Q: What does LDA on r²SCAN+rVV10 geometries give for a free-standing (011) film of 8 cation layers cut from polar orthorhombic (Pca21) Hf0.5Zr0.5O2 (polar axis c, Hf and Zr in alternate planes, with 1 NH3 taken up on each face per 37 Å² cell) (remark: not checked against measurements; includes the effect of the field from its faces' net charge; the bare film is only metastable; it may have no barrier to the lower form; only metastable)?
A: The ΔE per adsorbed NH<sub>3</sub> with respect to the clean film (negative when adsorption is favored) is -1.539 eV.

Q: What does PBEsol on r²SCAN+rVV10 geometries give for a free-standing (011) film of 8 cation layers cut from polar orthorhombic (Pca21) HfO2 (polar axis c, with 1 × (Cl⁻ added on the positive face and H⁺ added on the negative face) per 37 Å² cell) (remark: not checked against measurements; the bare film is only metastable)?
A: The ΔE<sub>rxn</sub> per pair of charges added to the faces (clean-slab reference, HCl consumed, exothermic if negative) is -3.153 eV.

Q: What does LDA on r²SCAN+rVV10 geometries give for a freestanding (101)-oriented ZrO<sub>2</sub> thin film 8 cation layers thick, cut from the ferroelectric orthorhombic Pca2_1 phase (polar axis c, with 4 H2O taken up on each face and 1 × (H⁺ taken off on the positive face and H⁺ added on the negative face) per 37 Å² cell) (remark: not checked against measurements; the bare film is only metastable)?
A: The ΔE<sub>ads</sub> per cell for H<sub>2</sub>O on the clean film (negative for exothermic adsorption) is -14.199 eV.